Calculated properties

r²SCAN with HSE06's shift run on non-crystalline As22S36Si42 (remark: a learned potential made the glass) finished: refractive index at 1550 nm = 2.559
r²SCAN+rVV10 run on amorphous Ge23Sb18Se59 (remark: a learned potential made the glass) finished: density = 4.801 g/cm³, Young's modulus = 21.3 GPa, mean coordination number = 2.67, average bond length = 2.506 angstrom, formation energy relative to the pure elements = -0.181 eV per atom
r²SCAN+rVV10 run on amorphous Zn62Ga28Sn10 oxide (remark: a learned potential made the glass) finished: density = 5.607 g/cm³, Young's modulus = 100 GPa, average cation coordination = 4.44, average bond length = 1.970 angstrom, formation energy relative to the pure elements = -1.72 eV per atom
r²SCAN+rVV10 run on non-crystalline Ge0.66Si0.19Nb0.15O2.075 (remark: a learned potential made the glass) finished: density = 3.332 g/cm³, Young's modulus = 44.5 GPa, average cation coordination = 4.19, average bond length = 1.760 angstrom, formation energy relative to the pure elements = -2.12 eV per atom
r²SCAN with HSE06's shift run on amorphous Hf44Sc44Y12 oxide (remark: a learned potential made the glass) finished: theoretical optical gap E_opt from Tauc extrapolation = 5.42 eV, refractive index at 633 nm = 2.083
r²SCAN+rVV10 run on non-crystalline La0.62Si0.38O1.69 (remark: a learned potential made the glass) finished: density = 5.142 g/cm³, Young's modulus = 77.0 GPa, average cation coordination = 5.93, average bond length = 2.289 angstrom, formation energy relative to the pure elements = -3.52 eV per atom
r²SCAN+rVV10 run on non-crystalline Hf0.8Al0.2OxNy (N/(N+O) = 0.48) (remark: a learned potential made the glass) finished: density = 9.010 g/cm³, Young's modulus = 160 GPa, average cation coordination = 5.58, average bond length = 2.096 angstrom, formation energy relative to the pure elements = -2.63 eV per atom
r²SCAN+rVV10 run on non-crystalline Si0.72Ca0.28OxNy (N/(N+O) = 0.32) (remark: a learned potential made the glass) finished: density = 2.745 g/cm³, Young's modulus = 102 GPa, average cation coordination = 4.57, average bond length = 1.960 angstrom, formation energy relative to the pure elements = -2.45 eV per atom
r²SCAN with HSE06's shift run on non-crystalline Ge22S9Te69 (remark: a learned potential made the glass) finished: refractive index at 1550 nm = 4.143
r²SCAN with HSE06's shift run on non-crystalline Al0.6Y0.33Si0.07O1.535 (remark: a learned potential made the glass) finished: theoretical optical gap E_opt from Tauc extrapolation = 5.92 eV, refractive index at 633 nm = 1.770
r2SCAN run on non-crystalline Ge19S5Se59Te17 (remark: a learned potential made the glass) finished: static dielectric constant ε0 = 10.3
r²SCAN+rVV10 run on non-crystalline Sn0.68Hf0.23Zn0.09O1.91 (remark: a learned potential made the glass) finished: density = 7.155 g/cm³, Young's modulus = 130 GPa, average cation coordination = 5.85, average bond length = 2.071 angstrom, formation energy relative to the pure elements = -2.19 eV per atom